Crystal  Method  Shortest bond from adsorbate Al to surface Al [Å]  Shortest Al-Ti distance (adsorbate Al, surface Ti) [Å]  Shortest C-Al distance (adsorbate C, surface Al) [Å]  Shortest H-Ti distance (adsorbate H, surface Ti) [Å]  Shortest H-Al distance (adsorbate H, surface Al) [Å]  Longest intra-adsorbate Al-C bond length [Å]
AlH(CH3)2 adsorbed on Al-terminated γ-TiAl(110)  rev-vdW-DF2  2.54  2.75  2.13  1.87  2.03  2.31